First-principles data

crystal; system; method; d_min(Al–Rh), adsorbate Al to surface Rh [angstrom]; shortest Al_ads–Al_surf distance [angstrom]; d_min(Cl–Al), adsorbate Cl to surface Al [angstrom]; d_min(Cl–Rh), adsorbate Cl to surface Rh [angstrom]; max. Al-Cl bond length (adsorbate) [angstrom]
AlCl3 on Al/Rh-terminated RhAl(110) with 3.0 preadsorbed PF3 per nm²; 1.01 nm² cell; rev-vdW-DF2; 2.44; 3.09; 2.67; 2.62; 2.28